Simulation summary

compound	symmetry	case	theory	result
CaMg₂N₂	#164	-	DFT (r2SCAN)	vibrational free energy (50 K) 65 meV/atom; vibrational free energy (100 K) 64 meV/atom; vibrational free energy (200 K) 58 meV/atom; vibrational free energy (298 K) 43 meV/atom; vibrational free energy (600 K) -36 meV/atom; vibrational free energy (1000 K) -198 meV/atom
MnV(PO₄)₂F₂	#2	evaluated at temperature T = 600 K	r2SCAN+U	median speed (heat carriers along the best direction) 2.7 km/s; median lifetime (heat carriers along the best direction) 2.1 ps
BaMn(PO₄)F₂	#14	-	r2SCAN+U	rms displacement along one axis at 0 K (Ba) 0.039 Å; rms displacement along one axis at 0 K (Mn) 0.039 Å; rms displacement along one axis at 0 K (P) 0.041 Å; rms displacement along one axis at 0 K (O) 0.061 Å; rms displacement along one axis at 0 K (F) 0.064 Å
AgRhTeO₆	#163	-	DFT (r2SCAN)	mean phonon frequency (Ag) 116 cm-1; mean phonon frequency (Rh) 249 cm-1; mean phonon frequency (Te) 216 cm-1; mean phonon frequency (O) 433 cm-1